* SnPtS2Se2 (space group P2/m): PBE+D3(BJ) (remark: doubtful: the gap is so narrow that the bands may be inverted) directionally averaged hole effective mass (harmonic mean) 0.278 m0
* BiSbSe2Te (space group C2/m): PBE+D3 (remark: doubtful: the gap is so narrow that the bands may be inverted) directionally averaged hole effective mass (harmonic mean) 0.100 m0
* Mg4Sn3SiN8 (space group P3m1): r2SCAN (remark: doubtful: the gap is so narrow that the bands may be inverted) directionally averaged hole effective mass (harmonic mean) 0.397 m0
* Ba3Zr2Nb2O12 (space group R-3m): LDA directionally averaged hole effective mass (harmonic mean) 1.318 m0
* β-GaS (space group P63/mmc), sheet, 2 layers: PBE+D3(BJ) directionally averaged hole effective mass (harmonic mean) 3.379 m0
* NaLi3Sb2Nb2O12 (space group R3): PBE (remark: doubtful) directionally averaged hole effective mass (harmonic mean) 6.677 m0
* NaLiS2 (space group C2/m): PBEsol (remark: doubtful) directionally averaged hole effective mass (harmonic mean) 1.278 m0
* AlIn3Ga2As6 (space group P1): r2SCAN directionally averaged hole effective mass (harmonic mean) 0.111 m0, mixing energy relative to In2GaAs3 and Al2GaAs3 in the Imm2 structure 4.104 meV/atom
* In2GaSe3 (space group P1): PBE+D3(BJ) directionally averaged hole effective mass (harmonic mean) 0.138 m0, shear modulus (VRH average) 16.06 GPa, VRH Young's modulus 40.46 GPa, VRH Poisson's ratio 0.259
* Sc4InN5 (space group C2/m): LDA directionally averaged hole effective mass (harmonic mean) 0.508 m0
* MgZn2Cd2O5 (space group Cm): PBEsol directionally averaged hole effective mass (harmonic mean) 0.336 m0, mixing energy relative to MgZn4O5 and MgCd4O5 in the Cm structure 8.706 meV/atom
* Ag2P2TeS5 (space group Cm): PBE directionally averaged hole effective mass (harmonic mean) 1.086 m0